Formula & Space group & System & Theory & E_vac − EF [eV] \\
\hline
CGaTi3 & Cmcm & (0 2 1) surface, terminated by a half-occupied layer of Ti, with Ga beneath & r²SCAN & 3.94 \\
CuSi4Zr4 & C2/m & (0 0 1) surface, terminated by a half-occupied layer of Cu, with ZrSi beneath & r²SCAN & 4.02 \\